First-principles data

At the HSE06 hybrid DFT level, the NbPd₂(010) surface in Immm (slab thickness = 9.8 Å) shows a density of states within about 0.2 eV of the Fermi level of 0.563 states/eV per atom.
At the r2SCAN meta-GGA level, a substitutional silicon impurity at the gallium site (site 2 of 3) in HfRh₄Ga₃ in P4/mmm (1-in-12 replacement) shows a density of states within about 0.4 eV of the Fermi level of 0.358 states/eV per atom.
At the DFT (PBEsol) level, the LaNi₄Si₂(101) surface in I4/mcm (slab thickness = 10.3 Å) shows a surface energy of 1.80 J/m².
According to MACE-MPA-0 (machine-learned potential), a neutral O interstitial in Y2ScAu2 in P4/mbm (30-atom cell, from the pure elements) has a defect formation energy of -6.06 eV.
According to DFT-LDA, In substituting for Ga (4-fold site) in Sr2Au4Ga3Ge in C222 (1 in 9) (remark: doubtful: it includes the strain energy of another functional's geometry) has a substitution energy of 0.20 eV.
According to SevenNet-0 (machine-learned potential), a substitutional antimony impurity at the tin site in ordered Sn₀.₂₅Ge₀.₇₅ in I4̄2d (1-in-8 replacement) has a substitution energy of 0.14 eV.
At the DFT-LDA level, a (0001)-oriented slab of Ta₂WCo₉ (approximately 12 Å thick, {111} in cubic notation) shows a density of states within about 0.2 eV of the Fermi level of 1.309 states/eV per atom.
According to PBEsol+DMFT, a neutral magnesium-on-iron antisite defect in Mg₂FeGa₃ in P6₃/mmc (supercell of 36 atoms) has a largest lasting moment of a d shell in the paramagnet of 0.917 μB and a largest instantaneous moment of a d shell of 1.915 μB.
At the HSE06 hybrid DFT level, a neutral Al vacancy (site 2 of 3) in TiCo6Al5 in Cmmm (36-atom cell, from the pure elements) (remark: doubtful: it includes the strain energy of another functional's geometry) shows a defect formation energy of 2.77 eV.
According to r²SCAN+SOC, a substitutional hafnium impurity at the yttrium site in LaYRu₂Zn in Cm (1-in-6 replacement) has a density of states within about 0.4 eV of the Fermi level of 0.707 states/eV per atom.
According to DFT-LDA, a substitutional antimony impurity at the tin site (site 2 of 3) in MgLa₂Sn₈ in Cmmm (1-in-24 replacement) (remark: doubtful: it includes the strain energy of another functional's geometry) has a substitution energy of -0.18 eV.
At the r2SCAN meta-GGA level, the Cs₂PtHgBr₆(100) surface in I4/mmm (slab thickness = 15.6 Å) shows an electron affinity of 4.58 eV.
According to DFT (PBEsol), Y₄ZnC₂Bi in P6̄m2 has a volume of 21.1 Å³ per atom.
According to DFT (PBEsol), La₄YAl₃O₁₂ in P1̄ has an energy of mixing from LaYO3 and LaAlO3 in the Pnma structure of 65.40 meV/atom.
At the HSE06 hybrid DFT level, a substitutional aluminum impurity at the silicon site (site 10 of 10) in Sn₂Si₅ in P1 (1-in-20 replacement) shows a substitution energy of 0.33 eV.
According to HSE06 hybrid DFT, the (11-20) surface of HgZn4STe4 in R3m (6.4 Å film) has a surface energy of 0.20 J/m².
According to HSE12s, the Mg₆S₅Se(010) surface in C2/m (slab thickness = 16.6 Å) has a calculated band gap of 2.65 eV.
According to DFT (PBEsol), the Mg₂CdSe₂Te(100) surface in Cmc2₁ (slab thickness = 13.0 Å) has an ionization potential of 5.93 eV.
According to r2SCAN meta-GGA, a substitutional molybdenum impurity at the palladium site in PdNiGe in P4/nmm (25% Mo substitution) has a density of states within about 0.4 eV of the Fermi level of 0.601 states/eV per atom.
According to DFT-LDA, In₃Sn in Pm3̄m (remark: doubtful: it includes the strain energy of another functional's geometry) has an energy of formation of 0.02 eV per atom.
At the PET-OMAD-S (machine-learned potential) level, HfMoSi in P-62m shows an energy of formation of -0.72 eV per atom.
According to HSE06 hybrid DFT, the Ca₂CdO₃(001) surface in Immm (slab thickness = 5.0 Å) has a calculated smallest direct gap of 1.747 eV.
According to DFT (PBEsol), the FeCoNi(001) surface in Pnma (slab thickness = 11.2 Å) has a density of states within about 0.2 eV of the Fermi level of 0.993 states/eV per atom, a spin polarisation near the Fermi level of -66.56 % and a largest spin moment on one atom of 2.936 μB.
According to DFT (PBEsol), Zn₆AgTi₇O₂₁ in P1 (near configuration) has an interaction energy of the pair (negative for attraction) of -0.317 eV.
At the SOGGA11 level, a neutral V vacancy (next to 12 V and 2 Zn) in V8Zn in I4/mmm (27-atom cell) shows a density of states within about 0.4 eV of the Fermi level of 1.344 states/eV per atom.
According to DFT-LDA, a (101)-oriented slab of Mg₂Pt₄Pd₂B (approximately 9 Å thick, {111} in cubic notation) has a work function of 5.33 eV.
According to DFT (PBEsol), Hf₅MoSi₄ in P4/m has a density of states within about 0.4 eV of the Fermi level of 0.459 states/eV per atom.
According to DFT (PBEsol), a substitutional chlorine impurity at the selenium site (next to 1 Pb and 5 Sn) in PbSnSe₂ in P4/nmm (25% Cl substitution) has a lattice constant a of 4.290 Å, a lattice constant c of 12.12 Å, a mean distance from the doped site to its 6 nearest neighbours of 3.060 Å and a change in volume per atom of 2.231 %.
At the PET-OMAD-S (machine-learned potential) level, a neutral tellurium-on-selenium antisite defect (site 2 of 2) in ordered CdSe₀.₇₅Te₀.₂₅ in P4̄m2 (relative to the pure elements, supercell of 32 atoms) shows a defect formation energy of 0.45 eV.
According to r2SCAN meta-GGA, a neutral rhodium-site vacancy (site 2 of 3) in Ca₂Rh₄InSb₃ in P4̄m2 (supercell of 30 atoms) has a mean outward shift of the defect site's first shell of neighbours of -0.126 Å and a largest shift of a host atom of 0.137 Å.
At the SOGGA level, the UCdO₄(010) surface in Cmmm (slab thickness = 7.1 Å) shows an electron affinity of 4.62 eV.
At the HSE06 hybrid DFT level, the SrCoNiP₂(100) surface in I4̄m2 (slab thickness = 5.7 Å) (remark: doubtful: it includes the strain energy of another functional's geometry) shows a surface energy of 1.21 J/m².